formula, system, method, remark, Fermi contact hyperfine parameter a of ¹¹⁵In [MHz], "axial component of the ¹¹⁵In hyperfine tensor, (A∥ − a_iso)/2 [MHz]"
c-In2O3, "Ga_In-F_i, charge 0, spin 1/2, on the In site with 6 O at a mean 2.18 Å, about C1 symmetry, nucleus: In with 1 F at 2.14 Å and 6 O at 2.15 to 2.27 Å, 2.24 Å from the atom with the most spin", PBEsol on HSE06 geometries, the isotropic part lacks core polarization, -57.2, -0.89